Task: estimate the r2SCAN+SOC result for a neutral Si-on-Sn antisite (next to 3 Ge and 1 Si) in SnGeSi4 (P3m1) (36-atom cell, from the pure elements) (remark: doubtful: it includes the strain energy of another functional's geometry).
Answer: formation energy -0.55 eV

Q: What does HSE06 give for Fe substituting for Ir in Nb2Ir2GaBi (Fdd2) (1 in 8) (remark: doubtful: it includes the strain energy of another functional's geometry)?
A: The substitution energy is 2.63 eV.